First-principles data

At the PET-OMat-S (machine-learned potential) level, HfNb2N3 in No. 139 shows a V/N of 11.4 Å³/atom.